* P2₁ HfZrO₄(102̄)/P4/mmm TiAl(101) interface: r2SCAN+rVV10 (remark: an idealized interface; this method failed its lab check) inverse interface capacitance 1/C_i (ions frozen) -1.2 m²/F, EOT increase with ions held fixed -0.4 Å
* Pnma SrH₂(001) on top of P6₃mc ZnS(101̄0) [4H polytype]: r2SCAN+rVV10 with HSE06 band edges valence band lineup (SrH₂ measured from ZnS) -0.87 eV, conduction band lineup (SrH₂ measured from ZnS) -0.11 eV
* I4/mcm W₂B(101)/P6₃/mmc Zr₂InN(0001) interface: r2SCAN+rVV10 ideal work of separation 5.02 J/m2, minimum atom–atom distance between film and substrate 2.53 Å, work function of W₂B minus that of Zr₂InN -0.22 eV
* Cmcm ZrSi(010)/P4̄m2 InGaP₂(001) [zincblende (100)] interface: r2SCAN+rVV10 minimum atom–atom distance between film and substrate 2.28 Å, interfacial dipole 0.19 eV
* Cd in contact with InP(001): r2SCAN with HSE06 band edges (remark: this method failed a lab check: a barrier's change between two contacts on one III–V crystal; this method failed a lab check: a barrier's change between two nitrides or other such compounds on Si or Ge) n-type Schottky barrier height 0.70 eV, p-type Schottky barrier height 0.63 eV
* NiB in contact with diamond(001): r2SCAN with HSE06 band edges (remark: this method failed its lab check) n-type Schottky barrier height 4.32 eV, p-type Schottky barrier height 0.98 eV
* Pm3̄m BaNbO₃(100)/R3̄m CdCN₂(011̄2): r2SCAN+rVV10 with HSE06 band edges (remark: this method failed a lab check: a barrier's change between two metals on one substrate) n-type Schottky barrier height 0.71 eV, p-type Schottky barrier height 2.89 eV
* Pnma NaMgF₃(010) on top of Fm3̄m Mg₂Ge(111): r2SCAN+rVV10 with HSE06 band edges valence band lineup (NaMgF₃ measured from Mg₂Ge) -7.64 eV, conduction band lineup (NaMgF₃ measured from Mg₂Ge) 1.55 eV
* Cmcm YGe(010)/I4̄2d CuBSe₂(110) interface: r2SCAN+rVV10 minimum atom–atom distance between film and substrate 2.60 Å, interfacial dipole -1.98 eV
* AuAl₂ in contact with SiGe(001): r2SCAN with HSE06 band edges (remark: this method failed its lab check) n-type Schottky barrier height 0.82 eV, p-type Schottky barrier height 0.21 eV
* I4/m Hf₅Te₄(100)/P4mm PbTiO₃(100) interface: r2SCAN+rVV10 (remark: this method failed a lab check: work of separation) ideal work of separation 0.53 J/m2
* largely disordered Pb on amorphous Al2O3 with 2 O/nm² between them: r2SCAN with HSE06 band edges (remark: a learned potential made the glass; doubtful) p-type Schottky barrier height 3.634 eV
* Pm3̄m TaIr₃(100)/P4̄3m Cu₃TaS₄(100) interface: r2SCAN+rVV10 minimum atom–atom distance between film and substrate 2.37 Å
* R3̄m As(0001)/Fm3̄m ZrO₂(111) interface: r2SCAN+rVV10 minimum atom–atom distance between film and substrate 3.17 Å, interfacial dipole -0.45 eV
* MgSiAs₂ (magnesium silicon arsenide) (space group I4̄2d): DFT (r2SCAN) (remark: a coarse k-mesh leaves it low) high-frequency permittivity ε_∞ 8.3
* Pnma TiSi(001)/Cmm2 V₂MoO₈(010) interface: r2SCAN+rVV10 minimum atom–atom distance between film and substrate 1.73 Å, interfacial dipole -2.11 eV